First-principles data

formula  space group  functional  formation energy from the elements [eV/atom]
ordered In0.2Ga0.8As0.4Sb0.6  No. 44  DFT-PBEsol  -0.15